DFT results

Q: What does PBEsol give for the (101) face of Ti₅AlSn₂ in I4/mcm (11.5 Å thick)?
A: The surface energy is 1.85 J m⁻².